First-principles data

With r2SCAN+rVV10, we obtain for Sn₄P₅N₃ [R3] a density of states within about 0.4 eV of the Fermi energy of 0.186 states/eV per atom.
With HSE12s, we obtain for a neutral V_La center (next to 1 La, 12 Pt and 3 Zn) in La₃Pt₈Zn [Cm] (36-atom cell) a density of states within about 0.4 eV of the Fermi energy of 0.405 states/eV per atom.
Calculations on Re substituting for Mn in K2MnH6 [Fm-3m] (1 in 4) with DD-RSH-CAM yield a computed energy separation between the highest filled and lowest empty states of 3.097 eV, a net μ_spin per cell of 10 μ_B and a highest spin moment of any atom of 3.068 μ_B.
With vdW-DF-cx, we obtain for Co₂InSn₂Pb [Cmmm] a density of states within about 0.4 eV of the Fermi energy of 0.793 states/eV per atom.
Calculations on the RuPdP (1 1 0) surface [F4̄3m] (9.8 Å film) with DFT-HSE06 yield a computed bandgap energy of 0.00 eV.
With DFT-PBEsol, we obtain for an Al_Ga center (4-fold site) in Sr₂Zn₄Ga₃Ge [C222] (1 in 9) a density of states within about 0.4 eV of the Fermi energy of 0.350 states/eV per atom.
Calculations on a N_O center in Ba₂MgUO₆ [Fm3̄m] (1 in 18) with SevenNet-0+D3(BJ) (machine-learned potential) yield a substitutional energy of 5.00 eV.
With DFT-HSE06, we obtain for a Ni_Cr center in HCrO₂ [Pc] (1 in 12) (remark: doubtful: a hybrid seldom loses a moment, so this one has probably kept a false state from its start) a computed maximum bandgap in the neighbourhood of the Fermi energy of 1.757 eV, a computed energy separation between the highest filled and lowest empty states of 0.993 eV, a net μ_spin per cell of 0.000 μ_B and a highest spin moment of any atom of 2.863 μ_B. In the lab, HCrO2 (phase not stated) shows an optical gap of 3.0 eV (n-type inner layer of passive film on Cr, pH 8.5 buffer, photocurrent spectroscopy).
With DFT-PBEsol, we obtain for a neutral In vacancy (site 3 of 6) in a sheet of In6Ga2TeSe7 (32-atom cell, from the pure elements) an E_f of 2.03 eV.
Calculations on a Si_As center (site 1 of 4) in Hf₃Ni₄As₄ [P1] (1 in 12) with r2SCAN+SOC (remark: doubtful: it includes the strain energy of another functional's geometry) yield a substitutional energy of 0.43 eV.
Calculations on a (010) film of Ti2GaGe3 (about 11 Å thick (on the ordered crystal's own axes), with Nb for the outermost Ti) with DFT-PBEsol yield a computed bandgap energy of 0.00 eV.
With DFT-PBEsol, we obtain for BaMoF₆ [R3̄m] a heat of formation of -3.01 eV per atom.